First-principles data

Task: estimate the r2SCAN meta-GGA result for ZrIrSb (space group #216).
Answer: effective e$_{33}$ along the optimum direction 0.29 C m⁻², longitudinal d$_{max}$ 1.8 pC/N, maximum piezoelectric strain constant in shear 3.2 pC/N, hydrostatic charge coefficient d$_{h}$ (absolute value) 0.0 pC/N, effective g$_{33}$ along the optimum direction 9.9 mV m/N and max. thickness-mode k² 0.2 %

Q: What does r²SCAN+rVV10 and r²SCAN give for HgCd3S4 (space group Pmn21)?
A: The effective e$_{33}$ along the optimum direction is 0.54 C m⁻², the longitudinal d$_{max}$ is 12.3 pC/N, the maximum piezoelectric strain constant in shear is 19.7 pC/N, the hydrostatic charge coefficient d$_{h}$ (absolute value) is 0.7 pC/N, the effective g$_{33}$ along the optimum direction is 113 mV m/N and the max. thickness-mode k² is 3.0 %.

Task: estimate the r2SCAN meta-GGA result for TaMnFeGe (space group #216).
Answer: effective e$_{33}$ along the optimum direction 0.21 C m⁻², longitudinal d$_{max}$ 0.8 pC/N, maximum piezoelectric strain constant in shear 1.3 pC/N, hydrostatic charge coefficient d$_{h}$ (absolute value) 0.0 pC/N, effective g$_{33}$ along the optimum direction 1.4 mV m/N and max. thickness-mode k² 0.0 %

Task: estimate the r²SCAN+U and HSE06 result for MnZrSnO6 (space group P42nm).
Answer: effective e$_{33}$ along the optimum direction 0.10 C m⁻², longitudinal d$_{max}$ 0.5 pC/N, maximum piezoelectric strain constant in shear 0.6 pC/N, hydrostatic charge coefficient d$_{h}$ (absolute value) 0.2 pC/N, effective g$_{33}$ along the optimum direction 2.9 mV m/N and max. thickness-mode k² 0.0 %

Task: estimate the r²SCAN+rVV10 and r²SCAN result for Ag$_{2}$CdSnSe$_{2}$S$_{2}$ (space group #42).
Answer: effective e$_{33}$ along the optimum direction 0.32 C m⁻², longitudinal d$_{max}$ 9.8 pC/N, maximum piezoelectric strain constant in shear 19.0 pC/N, hydrostatic charge coefficient d$_{h}$ (absolute value) 0.2 pC/N, effective g$_{33}$ along the optimum direction 93.7 mV m/N and max. thickness-mode k² 1.3 %

Q: What does r2SCAN meta-GGA give for MoCr$_{2}$Si$_{6}$ (space group #21)?
A: The effective e$_{33}$ along the optimum direction is 0.25 C m⁻², the longitudinal d$_{max}$ is 0.8 pC/N, the maximum piezoelectric strain constant in shear is 3.9 pC/N, the hydrostatic charge coefficient d$_{h}$ (absolute value) is 0.0 pC/N, the effective g$_{33}$ along the optimum direction is 1.6 mV m/N and the max. thickness-mode k² is 0.0 %.

Q: What does r²SCAN+rVV10 and r²SCAN give for Ba$_{4}$Sb$_{2}$O (space group #107)?
A: The effective e$_{33}$ along the optimum direction is 0.74 C m⁻², the longitudinal d$_{max}$ is 17.0 pC/N, the maximum piezoelectric strain constant in shear is 15.6 pC/N, the hydrostatic charge coefficient d$_{h}$ (absolute value) is 7.2 pC/N, the effective g$_{33}$ along the optimum direction is 97.1 mV m/N and the max. thickness-mode k² is 5.7 %.

Q: What does r²SCAN and HSE06 give for BaLaCuO4 (space group I4mm)?
A: The effective e$_{33}$ along the optimum direction is 1.98 C m⁻², the longitudinal d$_{max}$ is 18.7 pC/N, the maximum piezoelectric strain constant in shear is 17.1 pC/N, the hydrostatic charge coefficient d$_{h}$ (absolute value) is 8.5 pC/N, the effective g$_{33}$ along the optimum direction is 70.6 mV m/N and the max. thickness-mode k² is 9.9 %.

Task: estimate the r²SCAN and HSE06 result for Sr$_{2}$YCu$_{2}$AlO$_{7}$ (space group #46).
Answer: effective e$_{33}$ along the optimum direction 0.59 C m⁻², longitudinal d$_{max}$ 2.8 pC/N, maximum piezoelectric strain constant in shear 4.9 pC/N, hydrostatic charge coefficient d$_{h}$ (absolute value) 0.3 pC/N, effective g$_{33}$ along the optimum direction 18.5 mV m/N and max. thickness-mode k² 0.9 %

Task: estimate the r2SCAN meta-GGA result for HfSnSi$_{2}$O$_{7}$ (space group #5).
Answer: effective e$_{33}$ along the optimum direction 1.71 C m⁻², longitudinal d$_{max}$ 20.5 pC/N, maximum piezoelectric strain constant in shear 52.6 pC/N, hydrostatic charge coefficient d$_{h}$ (absolute value) 0.7 pC/N, effective g$_{33}$ along the optimum direction 53.8 mV m/N and max. thickness-mode k² 4.3 %

Task: estimate the r2SCAN meta-GGA result for tetragonal LiHgPO4 (space group P-421m, tetragonal).
Answer: effective e$_{33}$ along the optimum direction 0.19 C m⁻², longitudinal d$_{max}$ 2.9 pC/N, maximum piezoelectric strain constant in shear 6.6 pC/N, hydrostatic charge coefficient d$_{h}$ (absolute value) 0.0 pC/N, effective g$_{33}$ along the optimum direction 40.1 mV m/N and max. thickness-mode k² 0.3 %

Q: What does r2SCAN meta-GGA give for CoSi$_{3}$P$_{3}$ (space group #4)?
A: The effective e$_{33}$ along the optimum direction is 0.04 C m⁻², the longitudinal d$_{max}$ is 0.3 pC/N, the maximum piezoelectric strain constant in shear is 0.9 pC/N, the hydrostatic charge coefficient d$_{h}$ (absolute value) is 0.1 pC/N, the effective g$_{33}$ along the optimum direction is 1.7 mV m/N and the max. thickness-mode k² is 0.0 %.

Q: What does r2SCAN meta-GGA give for PdSi$_{3}$P$_{2}$ (space group #1)?
A: The effective e$_{33}$ along the optimum direction is 0.68 C m⁻², the longitudinal d$_{max}$ is 3.7 pC/N, the maximum piezoelectric strain constant in shear is 5.5 pC/N, the hydrostatic charge coefficient d$_{h}$ (absolute value) is 1.1 pC/N, the effective g$_{33}$ along the optimum direction is 18.2 mV m/N and the max. thickness-mode k² is 1.0 %.

Q: What does PBEsol+U give for TiTaO$_{4}$ (space group #109)?
A: The effective e$_{33}$ along the optimum direction is 0.36 C m⁻², the longitudinal d$_{max}$ is 1.5 pC/N, the maximum piezoelectric strain constant in shear is 3.3 pC/N, the hydrostatic charge coefficient d$_{h}$ (absolute value) is 0.6 pC/N, the effective g$_{33}$ along the optimum direction is 5.8 mV m/N and the max. thickness-mode k² is 0.2 %.

Task: estimate the r2SCAN meta-GGA result for BaCuP (space group #187).
Answer: effective e$_{33}$ along the optimum direction 0.28 C m⁻², longitudinal d$_{max}$ 3.0 pC/N, maximum piezoelectric strain constant in shear 6.0 pC/N, hydrostatic charge coefficient d$_{h}$ (absolute value) 0.0 pC/N, effective g$_{33}$ along the optimum direction 18.0 mV m/N and max. thickness-mode k² 0.4 %

Q: What does r²SCAN+rVV10 and r²SCAN give for Tl$_{2}$ZnI$_{4}$ (space group #4)?
A: The effective e$_{33}$ along the optimum direction is 0.31 C m⁻², the longitudinal d$_{max}$ is 15.9 pC/N, the maximum piezoelectric strain constant in shear is 16.2 pC/N, the hydrostatic charge coefficient d$_{h}$ (absolute value) is 8.7 pC/N, the effective g$_{33}$ along the optimum direction is 134 mV m/N and the max. thickness-mode k² is 3.4 %.

Q: What does r2SCAN meta-GGA give for Mg$_{2}$GaSbO$_{6}$ (space group #146)?
A: The effective e$_{33}$ along the optimum direction is 0.55 C m⁻², the longitudinal d$_{max}$ is 3.1 pC/N, the maximum piezoelectric strain constant in shear is 6.2 pC/N, the hydrostatic charge coefficient d$_{h}$ (absolute value) is 0.9 pC/N, the effective g$_{33}$ along the optimum direction is 30.9 mV m/N and the max. thickness-mode k² is 1.0 %.

Task: estimate the r2SCAN meta-GGA result for AgIn2SbO6 (space group R3).
Answer: effective e$_{33}$ along the optimum direction 0.52 C m⁻², longitudinal d$_{max}$ 3.7 pC/N, maximum piezoelectric strain constant in shear 6.8 pC/N, hydrostatic charge coefficient d$_{h}$ (absolute value) 2.2 pC/N, effective g$_{33}$ along the optimum direction 33.3 mV m/N and max. thickness-mode k² 1.3 %

Task: estimate the r²SCAN+rVV10 and r²SCAN result for ordered W$_{0.75}$Mo$_{0.25}$Se$_{2}$ (space group #187).
Answer: effective e$_{33}$ along the optimum direction 0.04 C m⁻², longitudinal d$_{max}$ 0.3 pC/N, maximum piezoelectric strain constant in shear 0.6 pC/N, hydrostatic charge coefficient d$_{h}$ (absolute value) 0.0 pC/N, effective g$_{33}$ along the optimum direction 2.1 mV m/N and max. thickness-mode k² 0.0 %

Q: What does r2SCAN meta-GGA give for VO$_{2}$F (space group #9)?
A: The effective e$_{33}$ along the optimum direction is 4.10 C m⁻², the longitudinal d$_{max}$ is 44.0 pC/N, the maximum piezoelectric strain constant in shear is 89.6 pC/N, the hydrostatic charge coefficient d$_{h}$ (absolute value) is 26.3 pC/N, the effective g$_{33}$ along the optimum direction is 296 mV m/N and the max. thickness-mode k² is 47.0 %.

Task: estimate the r²SCAN+rVV10 and r²SCAN result for ordered MoSe$_{1.5}$S$_{0.5}$ (space group #187).
Answer: effective e$_{33}$ along the optimum direction 0.00 C m⁻², longitudinal d$_{max}$ 0.0 pC/N, maximum piezoelectric strain constant in shear 0.0 pC/N, hydrostatic charge coefficient d$_{h}$ (absolute value) 0.0 pC/N, effective g$_{33}$ along the optimum direction 0.1 mV m/N and max. thickness-mode k² 0.0 %

Q: What does r²SCAN+U and HSE06 give for V$_{6}$O$_{7}$F$_{5}$ (space group #1)?
A: The effective e$_{33}$ along the optimum direction is 0.65 C m⁻², the longitudinal d$_{max}$ is 3.1 pC/N, the maximum piezoelectric strain constant in shear is 4.3 pC/N, the hydrostatic charge coefficient d$_{h}$ (absolute value) is 1.2 pC/N, the effective g$_{33}$ along the optimum direction is 17.0 mV m/N and the max. thickness-mode k² is 0.7 %.

Q: What does r2SCAN meta-GGA give for Zn2GeSiN4 (space group I-4)?
A: The effective e$_{33}$ along the optimum direction is 0.47 C m⁻², the longitudinal d$_{max}$ is 1.5 pC/N, the maximum piezoelectric strain constant in shear is 2.7 pC/N, the hydrostatic charge coefficient d$_{h}$ (absolute value) is 0.0 pC/N, the effective g$_{33}$ along the optimum direction is 17.0 mV m/N and the max. thickness-mode k² is 0.6 %.

Task: estimate the r²SCAN+U and HSE06 result for ScHfWO$_{6}$ (space group #102).
Answer: effective e$_{33}$ along the optimum direction 0.28 C m⁻², longitudinal d$_{max}$ 0.8 pC/N, maximum piezoelectric strain constant in shear 1.5 pC/N, hydrostatic charge coefficient d$_{h}$ (absolute value) 1.3 pC/N, effective g$_{33}$ along the optimum direction 2.7 mV m/N and max. thickness-mode k² 0.1 %